DFT results

| Crystal | Symmetry | System | experiment | Functional | Result |
|---|---|---|---|---|---|
| PbO | P2$_1$2$_1$2$_1$, No. 19 | (1 0 0) surface, film thickness 7.9 Å | bulk PbO (phase not stated): band gap 2.8 eV | HISS | calculated E$_{gap}$ 2.95 eV |
| Hf$_6$PtP$_2$ | P$\bar{6}$2m, No. 189 | (10$\bar{1}$0) surface, film thickness 6.3 Å | - | DFT (PBEsol) | electron work function 4.03 eV |